Calculated properties

compound & symmetry & functional & result & observed \\
\hline
BaAuP & P-6m2 & PBEsol & density of states within about 0.2 eV of the Fermi energy 0.157 states/eV per atom & - \\
Fe$_{3}$Ni$_{2}$ & P4/mmm & LDA & density of states within about 0.2 eV of the Fermi energy 0.824 states/eV per atom; electron spin polarization in an energy window around E$_{F}$ -13.35 %; maximum local spin moment 2.493 μB & Fe0.6Ni0.4 (alloy, Fm-3m): ordered moment 2.44 μB (polycrystal, for Fe, 298 K, disordered, neutron scattering) \\